Simulation summary

Formula & Symmetry & Case & Theory & Remark & Result \\
\hline
FePt$_{2}$Ni & P4/mmm, No. 123 & +1% biaxial strain in the (001) plane, other dimensions held & GGA-PBEsol & - & lowest Γ-point phonon frequency excluding acoustic modes (imaginary reported as negative) 101.2 cm^-1 \\
Ta$_{5}$V & P4/mmm, No. 123 & +3% uniaxial strain along [110] & PET-OMat-S (machine-learned potential) & - & lowest Γ-point phonon frequency excluding acoustic modes (imaginary reported as negative) 45.41 cm^-1 \\
Rb2KTeH & P4/mmm & - & SevenNet-l3i5 (machine-learned potential) & - & V/N 36.0 Å³/atom \\
AuPd2Al4 & Cmmm & - & PET-OMat-S (machine-learned potential) & - & enthalpy of formation -0.62 eV atom⁻¹ \\
TaAl2 & P4/nmm & - & GGA-PBEsol & - & ρλ along the c-axis 13.43 10⁻¹⁶ Ω m² \\
Sc2GaP & Cmcm & +0.5% biaxial strain in the (001) plane & GGA-PBEsol & without LO-TO splitting & highest Γ-point phonon frequency 370 cm^-1 \\
MgCd$_{2}$SnO$_{4}$ & R3m, No. 160 & - & r²SCAN & - & V/N 15.7 Å³/atom \\
Cu$_{2}$ZnICl$_{3}$ & Cm, No. 8 & - & HSE & - & enthalpy of formation -0.83 eV atom⁻¹ \\